- Hf1 Mg1 Sn2(11-20) (R-3m, no. 166), d_slab = 8.3 Å: HSE12 work function 3.85 eV
- Ge1 S6 Sn5, freestanding sheet: DFT (PBEsol) formation energy -0.37 eV/atom
- Co1 Na1 O6 W1 Y1 (P21, no. 4), neutral antisite Y on the Na sublattice (Y(Na)), 40-atom cell, μi = μi(pure element): DFT-LDA (remark: doubtful: it includes the strain energy of another functional's geometry) formation energy -3.78 eV
- Cl3 Li1 Zn1 (C2/m, no. 12): optPBE-vdW calculated smallest direct gap 4.402 eV
- Ag4 Au3 Mg2 (C2/m, no. 12): DFT (PBEsol) formation energy -0.29 eV/atom
- NiWO4 (P2/c), Ru substituting for Ni, 1 in 4: r2SCAN meta-GGA (remark: not the ground state) substitution energy 1.76 eV
- Cu1 Ni8(110) (I4/mmm, no. 139), d_slab = 10.4 Å: r2SCAN meta-GGA calculated band gap 0.00 eV
- Co1 O6 Sr3 Zn1 (R-3c, no. 167), Al substituting for Zn (Al(Zn)), site fraction 1/4: DFT (PBEsol) (remark: doubtful) substitution energy -4.19 eV
- wolframite indium niobate, Lu substituting for Nb (Lu(Nb)), site fraction 1/4: r2SCAN meta-GGA substitution energy 3.67 eV
- Ag1 Cd2 In1 S4 (I-42m, no. 121), Pb substituting for In (Pb(In)), site fraction 1/5: r2SCAN meta-GGA (remark: doubtful: the moment doesn't fit the electron count, so bands are partly filled on this k-mesh) net spin moment of the cell 0.750 μB, largest spin moment on one atom 0.120 μB
- Au1 Cu2 S4 Si1 (I-42m, no. 121): r2SCAN+SOC (remark: doubtful: it includes the strain energy of another functional's geometry) formation energy -0.43 eV/atom
- CdHg2ZnS4 (P3m1): Stillinger-Weber (force field) (remark: without LO-TO splitting) highest zone-center phonon frequency 441 cm-1
- Se4 Te2 Zr3 (C2/m, no. 12), freestanding sheet, number of layers: 1: HSE06+D3(BJ) electron affinity 4.89 eV
- niobium diarsenide (NbAs2) (C2/m, no. 12), Mo substituting for Nb (Mo(Nb)), site fraction 1/16: r2SCAN meta-GGA (remark: doubtful) substitution energy 1.10 eV
- Ga8 S3 Se5 (P3m1, no. 156), Ge substituting for Ga (Ge(Ga)) (site 2 of 8), site fraction 1/24: r2SCAN+rVV10 (remark: doubtful) net spin moment of the cell 0.250 μB, largest spin moment on one atom 0.046 μB
- Mo1 Nb2 W1 (P4/mmm, no. 123), neutral antisite Nb on the W sublattice (Nb(W)), supercell size: 32 atoms: r2SCAN meta-GGA density of states within about 0.4 eV of the Fermi level 0.694 states/eV per atom